ZrCoNiZn in F4̄3m / DFT (r2SCAN) (remark: metallic, and in good metals electrons carry most of the heat) / B/G ratio: 2.37 / longitudinal sound velocity: 5.38 km s⁻¹ / sound velocity vT (shear mode): 2.80 km s⁻¹ / mean sound velocity vm: 3.13 km s⁻¹ / T_Debye: 387 K / minimum phonon thermal conductivity: 1.1 W m⁻¹ K⁻¹
TiTa₂Nb₂B₆ in Cmmm / DFT (r2SCAN) (remark: metallic, and in good metals electrons carry most of the heat) / B/G ratio: 1.23 / longitudinal sound velocity: 7.88 km s⁻¹ / sound velocity vT (shear mode): 4.92 km s⁻¹ / mean sound velocity vm: 5.42 km s⁻¹ / T_Debye: 735 K / minimum phonon thermal conductivity: 2.0 W m⁻¹ K⁻¹
BaVN2 in Cmce / DFT (r2SCAN) / B/G ratio: 2.92 / longitudinal sound velocity: 5.02 km s⁻¹ / sound velocity vT (shear mode): 2.43 km s⁻¹ / mean sound velocity vm: 2.74 km s⁻¹ / T_Debye: 320 K / minimum phonon thermal conductivity: 0.85 W m⁻¹ K⁻¹
C₂₂H₃₂N₂NiO₁₀ in P1 / r2SCAN+rVV10 / B/G ratio: 2.60 / longitudinal sound velocity: 4.24 km s⁻¹ / sound velocity vT (shear mode): 2.14 km s⁻¹ / mean sound velocity vm: 2.40 km s⁻¹ / T_Debye: 353 K / minimum phonon thermal conductivity: 1.2 W m⁻¹ K⁻¹
Zn2BrCl3 in Pmm2 / r2SCAN+rVV10 / B/G ratio: 1.97 / longitudinal sound velocity: 3.14 km s⁻¹ / sound velocity vT (shear mode): 1.73 km s⁻¹ / mean sound velocity vm: 1.92 km s⁻¹ / T_Debye: 197 K / minimum phonon thermal conductivity: 0.43 W m⁻¹ K⁻¹
NiPt₂Cu₂ in C2/m / DFT (r2SCAN) (remark: metallic, and in good metals electrons carry most of the heat) / B/G ratio: 3.29 / longitudinal sound velocity: 4.44 km s⁻¹ / sound velocity vT (shear mode): 2.07 km s⁻¹ / mean sound velocity vm: 2.33 km s⁻¹ / T_Debye: 295 K / minimum phonon thermal conductivity: 0.86 W m⁻¹ K⁻¹
LiBa₃Ru₂O₉ in Cmcm / DFT (r2SCAN) / B/G ratio: 2.06 / longitudinal sound velocity: 4.94 km s⁻¹ / sound velocity vT (shear mode): 2.69 km s⁻¹ / mean sound velocity vm: 3.00 km s⁻¹ / T_Debye: 373 K / minimum phonon thermal conductivity: 1.0 W m⁻¹ K⁻¹
SrCa2Zn2Si2 in R-3m / r2SCAN+rVV10 (remark: metallic, and in good metals electrons carry most of the heat) / B/G ratio: 1.46 / longitudinal sound velocity: 4.95 km s⁻¹ / sound velocity vT (shear mode): 2.97 km s⁻¹ / mean sound velocity vm: 3.28 km s⁻¹ / T_Debye: 330 K / minimum phonon thermal conductivity: 0.69 W m⁻¹ K⁻¹